crystal & symmetry & case & method & remark & result \\
\hline
tetragonal Au4 Lu1 & I4/m, No. 87 & - & hybrid DFT (HSE06) & doubtful: it includes the strain energy of another functional's geometry & formation energy -0.6 eV/atom \\
(100) orthorhombic Ge1 La1 Pt2 surface & Pnma, No. 62 & 11.4 Å thick film & hybrid DFT (HSE06) & doubtful: it includes the strain energy of another functional's geometry & surface energy 1.5 J/m2 \\
tetragonal Pd4 Si4 Sr1 & I4/m, No. 87 & - & optB86b-vdW & - & computed band gap 0.0 eV \\
tetragonal Pd6 W1 Zn1 & P4/mmm, No. 123 & neutral Pd antisite on the Zn site (Pd$_\text{Zn}$), 32-atom simulation cell & hybrid DFT (HSE06) & - & density of states within about 0.4 eV of the Fermi level 0.291 states/eV per atom \\
ZrRh6Ge4 & P-6m2 & Sn substituting for Ge (6-fold site), 25% Sn & DFT (r2SCAN) & - & lattice constant a 7.254 Å; lattice constant c 3.770 Å; mean distance from the doped site to its 6 nearest neighbours 2.640 Å; change in volume per atom 4.862 % \\
Au2Sn3 & P63/mmc & (0001) surface, 6.6 Å film & hybrid DFT (HSE06) & - & work function 4.0 eV \\
Hf4In2BN & P-3m1 & (10-10) surface, 14.4 Å film & optB88-vdW & - & density of states within about 0.2 eV of the Fermi level 0.569 states/eV per atom \\
chalcopyrite silver aluminum diselenide & - & Be at the Al position (Be$_\text{Al}$), 1 out of 8 & DFT (r2SCAN) & - & lattice constant a 5.970 Å; lattice constant c 10.84 Å; mean distance from the doped site to its 4 nearest neighbours 2.242 Å; change in volume per atom -1.947 % \\
Mn4FePtNi4 & P4/m & - & PET-OMat-S (machine-learned potential) & - & volume 13 Å³/atom \\
SnSi2Ge3 & C2221 & - & DFT-PBEsol & - & formation energy 0.0 eV/atom \\
monoclinic Hf1 S3 Se3 Sn1 Ti1 & Cm, No. 8 & - & rev-vdW-DF2 & - & energy of mixing from HfTiSnS6 and HfTiSnSe6 in the Cm structure 14.03 meV/atom \\
(110) cubic Pd1 Rh1 Y1 Zn1 surface & F$\bar{4}$3m, No. 216 & 11.4 Å thick film & DFT (LDA) & doubtful: it includes the strain energy of another functional's geometry & surface energy 1.6 J/m2 \\
tetragonal Cd1 S2 Zn1 & P$\bar{4}$m2, No. 115 & neutral Cd-site vacancy (V$_\text{Cd}$), 32-atom supercell, referenced to the pure elements & r2SCAN+D4 & - & formation energy 4.3 eV \\
(100) tetragonal Rh2 Sn2 Sr1 surface & I4/mmm, No. 139 & 8.8 Å thick film & PBEsol+SOC & - & work function 3.9 eV \\
Ag3Cu4 & R-3m & Mg substituting for Ag (next to 12 Ag), 16.7% Mg & optB88-vdW & - & density of states within about 0.4 eV of the Fermi level 0.287 states/eV per atom \\
orthorhombic As4 Ca2 Cu3 Mg1 & C222, No. 21 & - & DFT (r2SCAN) & - & lattice constant a 5.983 Å; lattice constant b 6.015 Å; lattice constant c 10.37 Å \\
(110) monoclinic Pd5 Te1 surface & C2/m, No. 12 & 9.2 Å thick film & DFT-PBEsol & - & surface energy 1.2 J/m2 \\
(110) orthorhombic Ag3 Au2 Cu2 surface & Cmmm, No. 65 & 12.0 Å thick film & DFT (r2SCAN) & - & mean distance to the nearest neighbour 2.616 Å; distance between the film's outermost nuclei 11.17 Å; shortest distance between two atoms 2.418 Å \\
(110) CsCl-type CaHg surface & Pm$\bar{3}$m, No. 221 & 13.1 Å thick film & DFT (r2SCAN) & - & surface energy 0.6 J/m2 \\
ScTiMn4 & F-43m & Zr substituting for Sc, 1 in 4 & SCAN & doubtful: it includes the strain energy of another functional's geometry & substitution energy -0.3 eV \\
tetragonal GdVO$_4$ (gadolinium orthovanadate) & I4$_1$/amd, No. 141 & (100)-oriented surface, 3.6 Å thick film & DFT (r2SCAN) & - & surface energy 0.7 J/m2 \\
tetragonal Ba1 Ca1 Ge2 Rh2 & P4mm, No. 99 & As at the Ge position (As$_\text{Ge}$) (site 2 of 2), 1 out of 8 & DFT (r2SCAN) & - & lattice constant a 4.142 Å; lattice constant c 8.626 Å; mean distance from the doped site to its 4 nearest neighbours 2.459 Å; change in volume per atom 0.357 % \\
(110) tetragonal Al1 Bi1 Ni2 Ti2 surface & I$\bar{4}$2d, No. 122 & 6.2 Å thick film & DFT (LDA) & doubtful: it includes the strain energy of another functional's geometry & surface energy 2.0 J/m2 \\
orthorhombic Au5 Ta1 & Amm2, No. 38 & Zr at the Ta position (Zr$_\text{Ta}$), 1 out of 6 & r2SCAN+SOC & doubtful: it includes the strain energy of another functional's geometry & substitution energy -1.5 eV \\
orthorhombic Ni1 Pt3 Rh1 W1 & Cmcm, No. 63 & - & DFT-PBEsol & - & bulk modulus 288 GPa \\
tetragonal Ag12 Al3 In1 & P4/mmm, No. 123 & neutral Ag-site vacancy (V$_\text{Ag}$) (site 4 of 5), 32-atom simulation cell & DFT (r2SCAN) & - & density of states within about 0.4 eV of the Fermi level 0.313 states/eV per atom \\
tetragonal Cr1 F6 Li2 & P4$_2$/mnm, No. 136 & - & M05 & - & computed gap between filled and empty levels 2.889 eV; largest spin moment on one atom 2.043 μB \\
(100) orthorhombic Mg2 O3 Sr1 surface & Immm, No. 71 & 6.7 Å thick film & HISS+SOC & - & computed band gap 4.2 eV \\
monoclinic Ge9 Si1 Sn6 & Cm, No. 8 & neutral native Sn interstitial (Sn$_\text{i}$), 32-atom simulation cell & rMS-RPBEl & - & density of states within about 0.4 eV of the Fermi level 0.153 states/eV per atom \\
tetragonal Cu1 Pt1 W1 & P4/nmm, No. 129 & neutral Pt-site vacancy (V$_\text{Pt}$), 54-atom simulation cell & hybrid DFT (HSE06) & - & density of states within about 0.4 eV of the Fermi level 0.314 states/eV per atom \\
hexagonal Au3 Cu1 & P6$_3$/mmc, No. 194 & - & DFT (r2SCAN) & doubtful & energy of mixing from Cu and Au in the P63/mmc structure -27.77 meV/atom \\
rhombohedral Sb2 Sn1 Te4 & R$\bar{3}$m, No. 166 & As at the Sn position (As$_\text{Sn}$), 1 out of 4 & r2SCAN+rVV10 & - & lattice constant a 4.336 Å; lattice constant c 41.45 Å; mean distance from the doped site to its 6 nearest neighbours 2.992 Å; change in volume per atom -1.373 % \\